Calculated properties

* Si monovacancy in the vicinity of the Si0.5Ge0.5(001)/SiO2 interface with Si0.5Ge0.5 biaxially strained to the Si lattice parameter, 0.9 Å into the Si0.5Ge0.5 from interface 1, at a site bonded to 1 Ge + 2 O + 1 Si, Fermi level at the VBM of Si0.5Ge0.5, against Si: HISS (remark: one site in one model; the defect moves or rebonds away from this site; not checked against measurements) formation energy (q = -1) 1.91 eV
* Si in Fd-3m, sodium interstitial at the 30° Shockley partial, Burgers vector 1/6⟨112⟩, line along ⟨110⟩, glide plane (111), core structure: glide set, with its core atoms paired along the line, one defect per 15.4 Å of line: HSE06 on r²SCAN geometries (remark: the same calculation in r2SCAN missed its lab check) binding energy to the dislocation in charge state +1 (positive = attractive) 1.74 eV
* metal-insulator-metal stack (amorphous SiO2, W(110) electrodes, O excess of 1.8 atoms/nm²), O atom (bonded to 1 Si at 1.60 Å and 1 Al at 1.72 Å with an angle of 123°; bonded to the added Al; 4.2 Å into the amorphous SiO2 from the electrode's outer plane) at Al on Si's site (3.0 Å into the amorphous SiO2 from the electrode's outer plane) in a stack: PBEsol ΔSCF on r²SCAN geometries (remark: atoms' shifts narrowly missed their lab check; one small model of the interface; the stack has a lower, rebuilt form; includes a wider rearrangement of the stack; the oxide's binding energies are probably too high) Fermi-level-referenced O 1s binding energy (calibrated with one measured line) 531.41 eV
* amorphous ZnSnO3 network, one Ne atom, at one cell's bottleneck, in a ring of 4 Sn, 1 Zn and 5 O atoms, centred 1.63 Å from the nearest atom of the undisturbed glass, closest contact Ne to O 2.20 Å: r²SCAN+rVV10 (remark: a learned potential made the glass; the energy may include a settling of the glass) jump length across the barrier 3.7 angstrom, greatest start-to-end displacement of an atom of the glass matrix in the activated hop 0.3 angstrom, activation energy for that single hop out of the shallower well (coarser computational settings) 0.99 eV, single-hop migration barrier from the deeper site (coarser settings) 1.27 eV
* ZrAl3 in I4/mmm, (101) cleavage, D023 structure, with a stepped cut in a cell of 8.00 × 9.06 Å at 77°: RPBE on rescaled r²SCAN geometries (remark: not checked against measurements) relaxed cleavage energy (sum over both faces, most stable structure found in r2SCAN) 3.12 J/m²
* monoclinic HfO2, lanthanum-for-hafnium substitution paired with a carbon-for-oxygen substitution, O site, CN = 3 (Hf), d_avg = 2.08 Å, M = 1 μB (q = +2), 2 μB (q = +1), metastable at q = +1: HSE (remark: it has rearranged away from the named sites; one charge is never the lowest (negative U); the host also self-traps holes; such barriers missed their lab check, and real ones can be far lower) Marcus barrier for hole capture in charge state +1 2.06 eV
* bare Ta(110), O atom (in C5O5W; bonded to C, and to 3 Ta of the surface; one of 3 alike) of reacted W(CO)6 (split into C5O5W (on Ta) and CO (on Ta)), coverage 0.81 per nm²: r²SCAN on r²SCAN+rVV10 geometries (remark: other products may be lower) Q_Bader of O (ground state) -1.20 e, Bader charge on O in the core-hole state, including the charge of the hole -0.78 e, change in adsorbate Bader electron population from the ground state to the core-hole state (overestimates electron transfer) 0.74, CLS_max − CLS_min for O 1s over like atoms (initial state) 0.11 eV
* hydroxylated α-cristobalite SiO2(101) (single silanols, 4.9 OH/nm²), reaction O-H* + SiHMe(OEt)2 → O-SiHMe(OEt)* + EtOH (first ligand exchange), 1.63 nm² surface cell: transition-state theory on r²SCAN+rVV10 (remark: this method missed its lab check on barriers) log10 surface reaction rate constant (s⁻¹, from the adsorbed state, 100 °C) -2.1, log10 surface reaction rate constant (s⁻¹, from the adsorbed state, 200 °C) 1.0, log10 surface reaction rate constant (s⁻¹, from the adsorbed state, 300 °C) 3.1, log10 surface reaction rate constant (s⁻¹, from the adsorbed state, 400 °C) 4.5
* reaction Hf(CH3O)(MeCp)(CH3)* → Hf(CH3O)(MeCp)* + CH3* on Si-terminated HfSi(210) (axes b < c < a): RPBE//rev-vdW-DF2 (remark: this method puts whole depositions too far uphill) ΔE_rxn (species adsorbed separately) 0.54 eV
* anatase TiO2 with 1 Sb for Ti and 1 N for O in 16 formula units, lowest arrangement found, stress-free, space group Pm, the ideal anatase cell's axes a ≤ b, single domain at 0 K and fixed strain: LDA (remark: the same calculation in r2SCAN+rVV10 missed its lab check) secant permittivity along b between ±1 MV/cm 48.4, b-axis induced polarization at E = 1 MV/cm (stiffer bias polarity) 4.19 μC/cm², Wst (1 MV/cm, E ∥ b, stiffer sense) 2.09 J/cm³, field-induced polarization at 1 MV/cm along b in the softer sense 4.20 μC/cm², charged energy density for a b-axis field of 1 MV/cm with the dielectrically softer polarity 2.11 J/cm³
* a-In-Zn-O (In:Zn = 1:3) containing an O_i defect, at a site where it sits at charge 0 as a peroxide ion, one O bonded to Zn at 1.98 and 2.00 Å, the other O to Zn at 1.99 Å and In at 2.14 Å, EF at the CBM, referenced to ½O2: HSE06 (relaxed in HSE06) (remark: a learned potential made the glass; not checked against measurements, and a related check on crystals missed; one site in one model; includes a lasting rearrangement of the glass) defect formation energy, q = -1 0.75 eV, defect formation energy, q = -2 -0.32 eV
* clean hexagonal La2O3(0001), O atom (in C5H7O2; bonded to C, and to 2 La of the surface) of reacted acetylacetone (enol) (split into C5H7O2 (on La) and H (on O)), at a coverage of 0.83/nm²: PBEsol ΔSCF on r²SCAN+rVV10 geometries (remark: its lab check passed, but had no case like this; other products may be lower; a little less sure, as it converged slowly) O 1s binding energy (referenced to the vacuum level of the adsorbate-free surface, calibrated to one measured line) 536.19 eV
* ZrSiO4 in I41/amd, F on O's site, charge 0, spin 1/2, about Cs symmetry, nucleus: F with 1 Si at 1.65 Å and 1 Zr at 2.28 Å, part of the defect, 2.83 Å from the atom with the most spin: r²SCAN on HSE06 geometries (remark: this charge is never the stable one; in a test radical the isotropic part was over 25% off the all-electron value) a_iso(¹⁹F) 583 MHz, axial component b of the fluorine-19 hyperfine interaction (A∥ = a_iso + 2b) 25.5 MHz
* monolayer-H-terminated 4H-SiC(000-1), one H per surface C atom, after adsorbing 12.2 O per nm², reaction H2O(g) → O(surface) + H2(g), surface unit cell of 0.98 nm²: r²SCAN+rVV10 (remark: this method missed its lab check on metals; a rebuilt layer, which a real surface needn't reach; on the hexagonally stacked one of this polytype's two terraces) mean ΔE_rxn from zero up to this coverage -0.77 eV
* Al3Hf in I4/mmm, free-standing 1.16 nm thick (101) film, D022 structure, 13 atomic layers, both faces Al-terminated and cut 0.90 Å above the next Al layer: RPBE on rescaled r²SCAN geometries (remark: this method missed its lab check on elements' work functions; partly reconstructed from the ideal cut) WF 4.08 eV
* oxygen vacancy in amorphous mixed In–Al oxide, metal ratio In:Al = 2:1, averaged over sites: HISS (remark: a learned potential made the glass; not checked against measurements; leaves out sites that trap nothing, so probably too deep for the whole film; some of its traps are shallow in r2SCAN, and may ionise in a larger cell) trap depth Ec − Et (2+/0) 0.04 eV, EC − ε(+2/0) after any downhill hop in each charge state -0.03 eV, E_CBM − E(+2/0) with both charge states at the same site 0.40 eV
* Ru(CHD)(CO)* → Ru(CO)* + CHD* step on Ru(0001), chd: 1,3-cyclohexadiene: harmonic transition-state theory on RPBE//rev-vdW-DF2 (remark: an adsorbate's ring lies on the surface, and has nearly left its metal; close to its periodic image, so may depend on the cell's size; DFT didn't follow the whole path) log10 of the forward rate coefficient in s⁻¹ at 200 °C 3.9, log10 of the forward rate coefficient in s⁻¹ at 300 °C 5.5, log10 of the forward rate coefficient in s⁻¹ at 400 °C 6.6
* amorphous Si2N2O surface terminated with 1.7 NH2, 3.4 OH and 3.4 NH groups per nm², band of the antisymmetric Si-N stretch of NH bonded to two Si (mixed with the Si-N stretch of NH2 bonded to Si; 3 modes per cell), 1.2 nm² supercell: rev-vdW-DF2 (remark: not checked against measurements; one small patch, and a learned potential made the glass) out-of-plane IR intensity per cell 71 km/mol
* reaction Mo(NH3)Cp2* → MoCp2* + NH3* on Mo/N-terminated β-Mo2N(001): rev-vdW-DF2 (remark: this method missed its lab check; an adsorbate's ring lies on the surface, and has nearly left its metal; the barrier may be far too high, as the path may not begin at the reactant's lowest pose) forward activation barrier from the adsorbed reactant 0.57 eV
* reaction Ir(EtCp)(cod)* + O* → Ir(EtCp)* + cyclo[CH(O)CH2CH2CHCHCH2CH2CH]* on Ir(100), cod: 1,5-cyclooctadiene: optB88-vdW//rev-vdW-DF2 (remark: this method puts whole depositions too far uphill) ΔE_rxn (species adsorbed separately) -2.81 eV
* cubic BAs in F-43m, hydrogen at an interstitial site, charge 0, C3v symmetry, local vibrational mode: the highest of 4, mainly a stretch of B-H: r²SCAN proportion of the vibrational mode's kinetic energy localised on the hydrogen of the defect 0.95, squared amplitude of the normalized mass-weighted eigenvector on a B atom 1.21 Å from the defect H 0.05, angle of the mode eigenvector to a ⟨111⟩ axis at the defect's hydrogen atom 0 deg
* RuSi in Pm-3m, vacancy-assisted iridium migration, at a Si lattice site with a paired Si vacancy, rich limits bounded by the pure elements or by spontaneously forming vacancies, no competing compounds included: r²SCAN (remark: this method missed its lab check; an upper bound; diffusion in real samples may be far faster) activation energy of diffusion with equilibrium vacancies, Ru-rich 1.90 eV, activation energy of diffusion with equilibrium vacancies, Si-rich 2.17 eV
* cubic Y2O3 in Ia-3, zinc-for-yttrium substitution, charge -2, spin 1/2, on the Y site with 6 O at a mean 2.28 Å, about C1 symmetry, nucleus: Zn with 3 O at 2.00 to 2.07 Å, part of the defect and with the most spin: HSE (remark: this charge is never the stable one; the isotropic part lacks core polarization) ⁶⁷Zn isotropic hyperfine interaction A_iso 305 MHz, Zn-67 anisotropic HFCC A_dip (A∥ = A_iso + 2A_dip) 12.0 MHz
* amorphous indium-gallium oxide (3:1 In:Ga), O atom (bonded to 4 In; 2.87 Å from the defect) at interstitial H (charge +1; as a hydroxyl; nearest metals In at 2.7 Å, In at 2.7 Å, In at 2.8 Å, In at 2.9 Å and In at 3.0 Å): r²SCAN (remark: such values missed their lab check; a learned potential made the glass; includes a lasting rearrangement of the glass) oxygen-17 quadrupolar coupling C_Q -3.16 MHz, electric field gradient asymmetry parameter 0.30
* (0001)-oriented wurtzite Al0.67Sc0.33N between short-circuited titanium-terminated TiN(111) electrodes, 8 cation planes thick, ordered alloy with zigzag chains of the rarer cation, rock-salt TiN strained to fit the film, abrupt single-domain model, with W in place of the metal of the electrode's first plane at its top interface, polarized away from the top interface, at the interface that the polarization points away from: r²SCAN+rVV10 (remark: not checked against measurements; the electrode is strained by up to 5.6%; an electrode reconstructed) Sc(film)–W(electrode) contacts per unit interface area 14.5 per nm², closest Sc(film)···W(electrode) contact 2.72 angstrom, average Sc(film)–W(electrode) contact distance 3.20 angstrom
* unsaturated bond on a Ga atom bonded to three N atoms, close to the interface of SiO2 on the polar faces of Al0.25Ga0.75N, 0.6 Å into the Al0.25Ga0.75N from interface 1, the metal face, (0001), of Al0.25Ga0.75N against SiO2, total charge 0, reaction: among the atoms of Ga• + H2O, a step that breaks Ga-O and O-H and forms Al-O, Ga-H, Ga-O and Ga-O: LC-ωPBE (remark: one path at one site in one model; a more direct path may be much lower; an end point may not be fully relaxed; may include a change elsewhere in the stack; the end is hardly a minimum; the climb out of an intermediate well exceeds this barrier; more than one step, with one saddle converged; the products have a lower arrangement; no saddle lies above both ends; not checked against measurements) energy of the transition state relative to the final state 0.00 eV
* O3 on InP(100) (2×2) with P dimers each bearing a single H, coverage 0.72 per nm², reacted: split into O (on In and P) and 2 × O (on P), 2 O-O bonds opened: ωB97M-V//r²SCAN+rVV10 (remark: not checked against measurements; other products may be lower) adsorption energy of the reacted state relative to the gas-phase molecule (negative if exothermic) -10.41 eV
* Si2N2O film on the Si(001) substrate, N atom (bonded to 1 H at 1.03 Å and 3 Si at 1.83 to 1.93 Å; 4.6 Å from the defect's centre; 4.7 Å into the amorphous Si2N2O from the other interface) at an O vacancy (charge +2; 2.8 Å into the amorphous Si2N2O from the interface) in a stack: PBEsol ΔSCF on HSE06 geometries (remark: atoms' shifts narrowly missed their lab check; one small model of the interface) N 1s CLS vs. mean BE inside defect-free a-Si2N2O 2.85 eV, initial-state N 1s CLS vs. the mean line of the defect-free a-Si2N2O interior 2.79 eV, core-hole relaxation contribution to the N 1s chemical shift vs. the defect-free a-Si2N2O interior average 0.06 eV
* amorphous oxide with a metal composition of In:Ga:Zn = 3:2:1, O atom (bonded to 3 In and 1 Ga at 1.86 to 2.60 Å), undefected host, quenched structure no. 8: HSE06 on r²SCAN geometries (remark: such values missed their lab check; a learned potential made the glass) oxygen-17 quadrupolar coupling C_Q -3.99 MHz
* wurtzite AlN in P63mc, germanium-for-aluminum substitution paired with a calcium-for-aluminum substitution, charge state 0: r²SCAN (remark: such values missed their lab check, which had only other elements) Al 2p XPS binding energy shift from the pristine host (initial-state approximation, one atom 3.5 Å away from the defect center) -0.23 eV, Al 2p binding energy shift from the defect-free crystal in the initial-state approximation, for one atom 4.1 Å from the defect centre (lower value of 2 site types at this distance) -0.29 eV, initial-state Al 2p core-level binding energy shift relative to the pristine crystal, averaged over 3 atoms at 4.1 Å from the defect center (higher value of 2 inequivalent site types at that distance) 0.22 eV, Al 2p XPS binding energy shift from the pristine host (initial-state approximation, one atom 4.2 Å away from the defect center) -0.31 eV, Al 2p binding energy shift from the defect-free crystal in the initial-state approximation, for one atom 4.7 Å from the defect centre (lower value of 2 site types at this distance) -0.32 eV, initial-state ΔEB(Al 2p) w.r.t. perfect crystal (one atom at r = 4.7 Å from defect center, higher-valued of 2 site types at this r) -0.04 eV
* bare Al(111), ordered monolayer of the alkyne C20H38 (R-C≡CH → RCC* + ½ H2, R = octadecyl), 4.15 molecules per nm², 2 per cell: BEEF-vdW on rev-vdW-DF2 geometries (remark: not checked against measurements) work function of the bare surface 4.27 eV
* reaction Rh(hfac)(CO)2* → Rh(CO)2* + hfac* on Rh(111) precovered with 11.4 Al per nm², 1.57 nm² cell, hfac: hexafluoroacetylacetonate: RPBE//rev-vdW-DF2 (remark: the surface itself rearranges; it may split as it lands; the layer has a lower arrangement that the search missed; the search may have missed a lower arrangement of the layer) forward activation barrier from the adsorbed reactant 0.40 eV